{"compound": "Na2MnRh2S6", "space_group": "C2/m", "method": "r2SCAN", "field gradient Vzz (Na) [×10²¹ V/m²]": -0.36, "field gradient's asymmetry (Na)": 0.20, "quadrupole coupling size (Na) [MHz]": 0.901, "highest NQR line (Na) [MHz]": 0.454, "field gradient Vzz (Mn) [×10²¹ V/m²]": 1.96, "field gradient's asymmetry (Mn)": 0.93}
{"compound": "Ba4AsN", "space_group": "P2/m", "method": "r²SCAN+rVV10", "field gradient Vzz (As) [×10²¹ V/m²]": 4.29, "field gradient's asymmetry (As)": 0.95, "quadrupole coupling size (As) [MHz]": 32.2, "highest NQR line (As) [MHz]": 18.4, "field gradient Vzz (N) [×10²¹ V/m²]": -0.81, "field gradient's asymmetry (N)": 0.65}
{"compound": "AcPd4H6", "space_group": "P1", "method": "r2SCAN", "field gradient Vzz (Ac) [×10²¹ V/m²]": 27.6, "field gradient's asymmetry (Ac)": 0.39}
{"compound": "Sc4C2Bi", "space_group": "R-3m", "method": "r2SCAN", "field gradient Vzz (C) [×10²¹ V/m²]": 0.59, "field gradient's asymmetry (C)": 0.00, "field gradient Vzz (Bi) [×10²¹ V/m²]": -80.4, "field gradient's asymmetry (Bi)": 0.00, "quadrupole coupling size (Bi) [MHz]": 820, "highest NQR line (Bi) [MHz]": 137}